At the r²SCAN level, Au2LaSn (No. 194) shows an occupation n_5s per Sn atom of 1.5, a mean energy of the filled tin 5s states measured from the Fermi level of -7.21 eV, an occupation n_5p per Sn atom of 3.0 and a mean energy of the filled tin 5p states measured from the Fermi level of -2.54 eV. At the HSE06 level, CCrNaO7S (No. 4) shows a computed smallest valence-to-conduction band separation at the same k-point of 4.91 eV. At the r²SCAN+rVV10 level, Ba2Bi5Pd (No. 107) shows an average Ba Bader charge of 1.24 e, an average Pd Bader charge of -0.60 e and an average Bi Bader charge of -0.38 e. According to r²SCAN+U, NiTiO3 (nickel titanium trioxide) (No. 1) has a C44 of 87.4 GPa, a C55 of 85.1 GPa, a C66 of 92.5 GPa, a C14 of 14.4 GPa, a C15 of -2.9 GPa and a C16 of 6.3 GPa. According to r²SCAN, Al3FeYb2 (No. 166) has an occupation n_5d per Yb atom of 2.0, a mean energy of the filled ytterbium 5d states measured from the Fermi level of -2.66 eV, an occupation n_4f per Yb atom of 13.7, a mean energy of the filled ytterbium 4f states measured from the Fermi level of -0.40 eV, an occupation n_3d per Fe atom of 6.6 and a mean energy of the filled iron 3d states measured from the Fermi level of -2.75 eV. According to r²SCAN, Au4La3Si2 (No. 12) has a NN Au–Si separation of 2.52 Å, a NN La–Au separation of 3.21 Å and a NN La–Si separation of 3.24 Å. At the r²SCAN level, Au2Ca2Ga (No. 71) shows a ρλ along the worst axis of 27.2 ×10⁻¹⁶ Ω m². According to r²SCAN+rVV10, La6ZnSe5 (C2/m) has a lightness (L*) of 59, a colour parameter a* of 14, a CIE b* of 15 and a metric chroma C*_ab of 21.